Calculated properties

compound & system & theory & remark & free electrons per dopant \\
\hline
MgZnO$_2$ (Pmc21) with Al replacing 6.25% of the Zn atoms, i.e. 1.3×10²¹ Al atoms per cm³ & long-range-ordered alloy, regularly spaced neutral dopants, constrained to the pristine r2SCAN cell, no SO coupling & LAK on r²SCAN geometries & not checked against measurements & 1 \\
F-43m BP with [Sn_B] = 2.7×10²¹ cm⁻³ (6.25% of B sites) & neutral dopants arranged periodically, fixed undoped r2SCAN cell, without spin-orbit interaction & TASK on r²SCAN geometries & not checked against measurements & 1 \\